Simulation summary

the aqueous cleavage of the Ge-O bond of Ge(OH)3-OGe(OH)3 (a cluster model of GeO2) by water, no further explicit waters, etchant at 1 mol/L, an alternative to the lowest path found, associative path by LC-ωPBE-D3(BJ)/SMD//B3LYP-D4 (remark: this method missed its lab check) -> free energy of activation ΔG_act (25 °C, max. rise from reactants or any prior minimum) 112.5 kJ mol⁻¹
Si adatom on (110)-oriented C11b MoSi2 with a mixed Mo/Si top layer, without surface reconstruction by r2SCAN (remark: not checked against measurements; this ideal face wouldn't be stable in equilibrium; may not be converged with the cell's size) -> effective energy of formation at 300 °C with respect to the bulk stoichiometric crystal -0.38 eV
4H-SiC [P63mc], Cl on C's site next to interstitial F, 4H polytype, charge -1, spin 1/2, on the hexagonal site of C, about C1 symmetry, nucleus: Cl with 3 Si at 2.03 to 2.53 Å and 1 F at 2.20 Å, part of the defect, 2.53 Å from the atom with the most spin by HSE06 (remark: the isotropic part lacks core polarization; in a test radical the isotropic part was over 25% off the all-electron value) -> Fermi contact term for ³⁵Cl 22.8 MHz, anisotropic ³⁵Cl hyperfine parameter b (A∥ = a + 2b) 2.50 MHz
gallium(III) antimonide-I, missing Sb atom (v_Sb), lowest-energy configuration for each charge state by DD-r2SCAN (remark: not checked against measurements) -> relaxation volume at charge +1, Fermi level at the top of the valence band -11.3 Å^3, relaxation volume of the defect with charge +1, electron chemical potential at the CBM 11.9 Å^3, (dE_f/dε_∥)_min over orientations, (001) biaxial strain, tension positive, q = +1, EF = E_VBM 16 meV/%, upper bound over defect orientations of the formation energy change per unit tensile biaxial strain in the (001) plane, charge +1, Fermi level at VBM 102 meV/%, lowest slope of formation energy vs. tensile strain among defect orientations, uniaxial stress along [110], charge +1, Fermi level at the valence band maximum -10 meV/%, upper limit over orientations of the formation energy vs. tensile strain slope, uniaxial stress along [110], charge +1, Fermi energy at the valence band edge 109 meV/%
parallel-plate capacitor of wurtzite-type Al0.67Sc0.33N(0001) with both Pt(111) plates grounded, 8 cation planes thick, ordered alloy with zigzag chains of the rarer cation, fcc Pt strained to fit the film, abrupt single-domain model, with Hf in place of all the outermost cations at its top interface, polarized toward the top interface, planes counted from the interface that the polarization points away from by r2SCAN+rVV10 (remark: not checked against measurements) -> layer-projected DOS at the Fermi energy, cation layer 7 0.0029 per eV per cation, layer-projected DOS at the Fermi energy, cation layer 8 0.092 per eV per cation
aqueous conversion of [Zr(C3H4O3)(H2O)6]²⁺ (square antiprismatic, singlet, ligand bound by 1 alcohol O and 1 carboxyl O) to [Zr(C3H5O3)(OH)(H2O)5]²⁺ (dodecahedral, singlet, ligand bound by 1 alcohol OH and 1 carboxyl O, protonated at coordinated alcohol O), balanced by liquid water; ligand, in any protonation state: L-lactate by ωB97M-V/SMD//B3LYP-D4 with no outer waters (remark: not checked against measurements) -> ΔG⦵ at 25 °C 7.4 kJ mol⁻¹
clean Cu(111), one impact of a neutral 25 eV Xe atom, at normal incidence, aiming point 0.1 Å from the highest Cu atom, line of incidence 0.10 Å from surface Cu and 1.36 Å from Cu at a depth of 2.1 Å, substrate at 0 K, when the force on the projectile peaks by PBEsol on r2SCAN geometries (remark: not checked against measurements; one trajectory, not a mean) -> E_pot relative to the resting slab plus the isolated projectile 8.92 eV
the aqueous cleavage of the Si-O bond of SiF3-OSiH3 (a cluster model of SiO2) by H3PO4, 1 further explicit water, etchant at 1 mol/L, an alternative to the lowest path found, associative path by LC-ωPBE-D3(BJ)/SMD//B3LYP-D4 (remark: this method missed its lab check) -> free energy of activation ΔG_act (25 °C, max. rise from reactants or any prior minimum) 56.7 kJ mol⁻¹
3/4-ML F-covered GaN(0001) (ML = one F per top Ga), reaction Ga(OCH3)* + F* + Si(CH3)3(OCH3)(g) → Ga(OCH3)2* + SiF(CH3)3(g) at a top Ga atom (originally bonded to 3 N and 3 F), 1.40 nm² surface cell by HSE06-D3(BJ)//r2SCAN+rVV10 (remark: not checked against measurements; the polar slab has an unscreened field) -> reaction energy of the ligand's uptake -0.74 eV
wurtzite AlN [P63mc], Be on Al's site next to a vacancy of N, charge -1, spin 1/2, about Cs symmetry, nucleus: N with 4 Al at 1.88 to 1.91 Å, 1.91 Å from the atom with the most spin, mean of 2 alike by HSE06 -> atomic p spin population ρp (PAW sphere) 0.014 electrons
amorphous In-Ga oxide (In:Ga = 2:1), O atom (bonded to 3 In and 1 Ga; 2.87 Å from the defect) at an O vacancy with one H 4.3 Å away (charge -1; as H on metal; the missing O was bonded to 2 In and 1 Ga; the metals nearest to the vacant site are In at 1.8 Å, In at 2.0 Å, In at 2.2 Å, In at 2.3 Å and In at 3.8 Å) by r2SCAN (remark: such values missed their lab check; a learned potential made the glass; it may ionize in a larger cell; metals trap two of the electrons, and in HSE06 such forms are almost never as stable as charge +1) -> nuclear quadrupole coupling constant C_Q of ¹⁷O 3.91 MHz, quadrupolar asymmetry parameter ηQ 0.17
In–Sb bond cleavage in In(OH)2(H2O)-SbH2 (a cluster model of InSb) by HBr in aqueous solution, microsolvated by 3 additional H2O, c(preassociated etchant) = 1 mol/L, entering ligand first adds to the metal center by ωB97M-V/SMD//B3LYP-D4 (remark: this method missed its lab check; the vibrations don't confirm a saddle; includes the metal's uptake of water; the metal may hold too few waters) -> Gibbs free energy change at 25 °C from the separated reactants to transition state 1 (In-Br bond-forming step) -44.6 kJ mol⁻¹